[r2SCAN meta-GGA] Al₂PtLi in Fm3̄m, no. 225: absorption of a small sphere in water (400 to 700 nm) = 29 μm²/μm³, absorption of a small sphere in water (700 to 1350 nm) = 2.3 μm²/μm³